Computed values

Q: What does DFT-r2SCAN give for rhombohedral In₄As₃Sb in R3m, no. 160?
A: The formation energy per atom is -0.3 eV atom⁻¹.

Task: estimate the MACE-MPA-0 (machine-learned potential) result for Mn14VCo in P4/mmm (remark: without LO-TO splitting).
Answer: maximum zone-center phonon frequency (no LO-TO splitting) 183 cm-1

Q: What does B1WC give for monoclinic MgSnSe₂ in C2/m, no. 12?
A: The calculated bandgap is 0.7 eV.

Task: estimate the PET-OMAD-S (machine-learned potential) result for GaBN2 in R3m (remark: without LO-TO splitting).
Answer: maximum zone-center phonon frequency (no LO-TO splitting) 1057 cm-1

Q: What does DFT-HSE06 give for trigonal AlB₂NSb₂ in P3m1, no. 156?
A: The bulk elastic modulus is 118 GPa.

Q: What does r²SCAN-L give for InNbS3 in P21/m?
A: The electronic density of states near the Fermi level (within about 0.2 eV) is 0.209 states/eV per atom.

Task: estimate the DFT-HSE06 result for monoclinic LuYO₄ in Cm, no. 8 (remark: doubtful: it includes the strain energy of another functional's geometry).
Answer: formation energy per atom -3.1 eV atom⁻¹

Q: What does DFT-r2SCAN give for monoclinic YV₂O₆ in C2/m, no. 12?
A: The volumetric mass density is 3.770 g/cm^3, the average nearest-neighbor distance is 1.805 Å, the a is 10.27 Å, the b-axis length is 3.663 Å, the c-axis length is 6.913 Å and the cell angle beta (conventional cell) is 103.8 °.

Task: estimate the SevenNet-0 (machine-learned potential) result for rhombohedral Mg₂HfBiO₆ in R3, no. 146.
Answer: bulk elastic modulus 126 GPa

Q: What does DFT (LDA) give for SrHgAs in P-6m2?
A: The electronic density of states near the Fermi level (within about 0.2 eV) is 0.651 states/eV per atom and the ⟨vF⟩ is 4.766 10⁵ m/s.

Task: estimate the DFT-PBEsol result for PtNi in P213.
Answer: magnetization M 0.6 μB/atom
Experiment gives PtNi (disordered, Fm-3m) a saturation moment per atom of 0.25 μB (disordered, vibrating sample magnetometer).

Task: estimate the DFT (LDA) result for tetragonal PbSeS in P4/mbm, no. 127.
Answer: electronic density of states near the Fermi level (within about 0.4 eV) 0.099 states/eV per atom